Simulation summary

Crystal & Space group & System & Method & Remark & Result \\
\hline
SnAl$_8$In$_8$Zn$_7$O$_{32}$ (101) & Fmm2 & - & r2SCAN & - & specific surface energy 1.01 J/m^2 \\
Ga$_2$BaGeS$_6$ & P1 & - & r2SCAN & - & net magnetization 0.00 Bohr magnetons per atom \\
Au$_7$PS$_6$ & P2$_1$3 & - & r2SCAN & - & mean atomic volume 24.1 A^3/atom \\
TaIr2Zn & I4/mmm & - & r2SCAN & - & modulus of rigidity 113 GPa; modulus of elasticity in tension 298 GPa \\
Th3N4 & R-3m & - & r2SCAN & - & modulus of rigidity 52 GPa; modulus of elasticity in tension 140 GPa \\
BeLiAs & P4/nmm & - & DD-r²SCANH with spin-orbit coupling & - & computed energy gap 1.84 eV \\
MoMnO$_4$ & P-1 & - & r²SCAN+U & - & modulus of rigidity 27 GPa; modulus of elasticity in tension 73 GPa \\
Sc$_2$GeTe$_4$ & C2/m & - & the study of doping limits (r²SCAN, against HSE06's band edges) & - & upper limit of the Fermi level under n-type doping, measured down from the CBM 0.68 eV; p-type Fermi level limit above E$_v$ 0.40 eV; minimum of the electron and hole doping limits 0.40 eV \\
AlNi$_2$Tb$_2$ & Immm & - & r2SCAN & - & mean atomic volume 18.6 A^3/atom \\
Ru$_3$Ta$_2$Ce (001) & P4/mmm & - & r2SCAN & on (001), with the saddle 0.68 eV below the gas & r2SCAN activation energy for H$_2$O dissociation from the gas phase 0.00 eV \\
DyCu2Ge2 & I4/mmm & (112) surface & r2SCAN & - & specific surface energy 1.31 J/m^2 \\
Sc2S & P4/nmm & (110) surface & r²SCAN+rVV10 & - & electron work function 3.21 eV \\
Tl$_6$Si$_2$O$_7$ & P-3 & - & r²SCAN+rVV10 & - & modulus of rigidity 14 GPa; modulus of elasticity in tension 35 GPa \\
ordered Cd$_{0.75}$Zn$_{0.25}$Se & P-43m & - & HISS & - & band gap calculated with HISS 2.08 eV; computed E$_g$^dir − E$_g$ (HISS) 0.00 eV \\
SrPdIn & Pnma & (112) surface & r²SCAN+rVV10 & - & specific surface energy 0.95 J/m^2 \\
V$_8$CrSc$_7$O$_{32}$ & C2 & - & r2SCAN & the magnetic order is undecided & maximum atomic magnetic moment μ$_{max}$ 2.39 μB; volume magnetization μ$_{0M}$ 0.07 T; FM stabilisation energy against the most favourable competing order 0.0 meV per magnetic atom \\
PbTe$_7$S$_8$O$_{32}$ & P1 & - & HSE06 & - & computed band gap with SOC 2.09 eV; theoretical density 4.18 g/cc; decomposition energy (negative if stable) 172 meV per atom \\
L10 FePd & P4/mmm & neutral Pd vacancy, Pd-rich & r2SCAN & - & E$_{form}$ 2.07 eV \\
SnGe2O6 & C2/c & - & r2SCAN & - & self-trapped hole level depth 2.10 eV; self-trapped hole (STH) binding energy 0.78 eV \\
MnCa$_2$F$_6$ & I4/mmm & - & r²SCAN+U+rVV10 & - & compression modulus 100 GPa \\
CdLi$_6$Cl$_8$ & Fm-3m & - & HSE06 & - & computed energy gap 5.70 eV \\
olivine-type Mg$_2$GeSe$_4$ & - & - & r2SCAN & - & ΔH$_f$ -0.99 eV/atom \\
Ni$_2$Sc$_3$ & R-3 & - & r²SCAN, from the Fermi surface & - & average plasma frequency 1.74 eV \\
Na$_3$SF (100) & Pnma & - & r²SCAN+rVV10 & - & specific surface energy 0.47 J/m^2 \\
Zn$_2$BaO$_3$ & Cmc2$_1$ & - & the study of doping limits (r²SCAN, against HSE06's band edges) & - & p-type Fermi level limit above E$_v$ 0.43 eV; upper limit of the Fermi level under n-type doping, measured down from the CBM 0.249 eV \\
monoclinic Sr$_2$TmTaO$_6$ & P2$_1$/c & - & HSE06 & 4f levels left out & computed energy gap 5.51 eV \\
Mn3Pt & P63/mmc & (0001) surface & RPA, on RPBE's structures & - & E$_{ads}$(H) from the RPA -0.41 eV \\
AsPO$_5$ & P2$_1$2$_1$2$_1$ & - & r2SCAN & - & modulus of rigidity 76 GPa; modulus of elasticity in tension 189 GPa \\
Ga$_6$Ba$_5$O$_{14}$ & Cmc2$_1$ & - & r2SCAN & - & theoretical density 5.45 g/cc; decomposition energy (negative if stable) 42 meV per atom; atomisation energy per atom 5.18 eV/atom \\
Hf$_4$SiC$_2$ & Cmcm & - & r2SCAN & - & mean atomic volume 15.4 A^3/atom \\
Pd$_4$La$_3$ & R-3 & - & RPBE & - & H adsorption energy (RPBE) -0.355 eV \\
Sn$_{16}$InBe$_{15}$P$_{32}$ (110) & P-4 & - & r2SCAN & - & specific surface energy 0.91 J/m^2 \\